Compound  Symmetry  Case  Functional  Remark  Result
NbSi2C3  I-4m2  -  revTPSS  doubtful  electronic density of states near the Fermi level (within about 0.4 eV) 0.370 states/eV per atom
ordered Ge1.5Si1.5N4  R3  neutral V(Ge), 28-atom cell, from the pure elements  PET-OMat-S (machine-learned potential)  -  formation energy 7.8 eV
(001) rock salt HfN surface  -  9.1 Å film  r2SCAN  -  electronic density of states near the Fermi level (within about 0.2 eV) 0.449 states/eV per atom
GaIn3Se3S  P3m1  -  HSE03  -  theoretical widest DOS gap near the Fermi level EF 1.020 eV; theoretical gap between the highest occupied and lowest unoccupied levels 1.020 eV
In3Sc4N7  C2/m  C(N) (site 3 of 4), 1 in 14  r2SCAN  -  substitution energy E_sub 3.8 eV
Ta2AgLiTe6  C2/m  -  PBEsol  -  enthalpy of formation -0.4 eV atom⁻¹
TaScN2  P63/mmc  O(N), 1 in 16  r2SCAN  -  substitution energy E_sub -0.8 eV
In2SeS  P3m1  sheet, 3 layers  GLLB-SC  -  theoretical smallest valence-to-conduction band gap at the same k-point 1.835 eV